Calculated properties

We ran HISS on a neutral carbon monovacancy (next to 1 Nb and 5 Zr) in Zr3NbC4 (Cmmm) (32-atom supercell) and found that its DOS within ~0.4 eV of EF is 0.174 states/eV per atom.

We ran r2SCAN on Sc4Co2Au(0001) surface (R-3m) (d_slab = 14.2 Å) and found that its specific surface energy is 1.25 J/m2.

When the (001) surface of RuGeSi (P4/nmm) (5.4 Å film) is calculated with mBEEF (remark: doubtful: it includes the strain energy of another functional's geometry), the specific surface energy is 1.26 J/m2.

We ran r2SCAN+rVV10 on the (10-10) surface of Y2MnGa3 (P63/mmc) (4.8 Å film) and found that its spin polarization around the Fermi energy is 18.46 % and its max. atomic spin moment ms is 3.903 μ_B.

When a neutral arsenic monovacancy (site 4 of 6) in NbMo3As6 (Cm) (30-atom supercell) is calculated with HSE06, the DOS within ~0.4 eV of EF is 0.345 states/eV per atom.

When Ti6AlInO2 (Amm2) is calculated with r2SCAN, the theoretical density is 5.343 g cm⁻³, the average nearest-neighbor distance is 2.220 angstrom, the lattice parameter a is 8.672 angstrom, the cell parameter along the b axis is 3.039 angstrom, the c-axis length is 10.87 angstrom and the mean bond length at the In site for 11-fold coordination is 2.902 angstrom.

When Ti3Au4Al (I4/mmm) is calculated with HSE06, the calculated band-gap energy is 0.00 eV.

When a neutral aluminum monovacancy in MgZr2Al (P4/mmm) (36-atom supercell, elemental reference states) is calculated with LDA (remark: doubtful: it includes the strain energy of another functional's geometry), the formation enthalpy is 3.34 eV.

We ran r2SCAN on a neutral Al vacancy in BaAl2Sn2 (I4/mmm) (25-atom cell, from the pure elements) (remark: doubtful: it includes the strain energy of another functional's geometry) and found that its formation enthalpy is -0.18 eV.

When a palladium atom occupying a rhodium lattice site (9-fold site) in YRh4Ga6 (P-6m2) (substituted fraction x = 1/12) is calculated with PBEsol, the ΔE_sub is 0.05 eV.

We ran r2SCAN on a beryllium atom occupying a germanium lattice site in orthorhombic MgGeN2 (Pna2_1) (substituted fraction x = 1/8) and found that its lattice parameter a is 5.513 angstrom, its cell parameter along the b axis is 6.536 angstrom, its c-axis length is 5.149 angstrom, its average nearest-neighbor distance at the 4-coordinate dopant site is 1.768 angstrom and its ΔV_atom/V_atom is -1.183 %.

We ran PBEsol on Au4Ag4Sn(110) surface (I4/mmm) (d_slab = 18.9 Å) and found that its specific surface energy is 1.21 J/m2.

When zircon ScVO4 is calculated with LDA+U, the hole effective mass mh* harmonically averaged over directions is 3.586 m0.

We ran r2SCAN on Hg3S2Se(010) surface (Cmc2_1) (d_slab = 10.9 Å) and found that its specific surface energy is 0.19 J/m2.

When BaNi2Ge(10-10) surface (P6_3/mmc) (d_slab = 10.7 Å) is calculated with HSE06, the WF is 2.89 eV.

We ran PBEsol+SOC on ScTiCo2 (P4/mmm) and found that its DOS within ~0.2 eV of EF is 0.632 states/eV per atom, its max. atomic spin moment ms is 0.747 μ_B and its highest atom-resolved orbital moment mL in absolute value is 0.034 μ_B.